Computed values

Calculations on Ca2O8V3 [C2/m, no. 12] with r2SCAN+U yield a shear modulus of elasticity of 58 GPa and a tensile modulus of 151 GPa.

With DFT-r2SCAN, we obtain for Ca2O4Zr [Pbam, no. 55] a shear modulus of elasticity of 74 GPa and a tensile modulus of 187 GPa.